{"formula": "Cd3HgS2Te2", "sg": "P3m1", "xc": "N12", "stiffness matrix element C44 [GPa]": 12.64, "Poisson's ratio (Hill)": 0.350, "speed of sound (longitudinal, polycrystalline) [km/s]": 3.301, "transverse elastic wave velocity in the polycrystal [km/s]": 1.585, "Debye temperature (elastic) [K]": 171.2}
{"formula": "MgZr3", "sg": "I4/mmm, tetragonal", "case": "+1.5% biaxial strain parallel to (001)", "xc": "LDA", "minimum optical phonon frequency ω_min at the Γ point (imaginary modes negative) [cm^-1]": 115.4}
{"formula": "K2HSI", "sg": "P21/m", "xc": "r²SCAN", "minimum optical phonon frequency ω_min at the Γ point (imaginary modes negative) [cm^-1]": 36.21, "direction-averaged optical dielectric constant": 2.724, "long-wavelength refractive index n∞ averaged over polarisation directions": 1.651}
{"formula": "Rb3TlCl4", "sg": "I4/mmm, tetragonal", "xc": "rev-vdW-DF2", "B0 [GPa]": 18}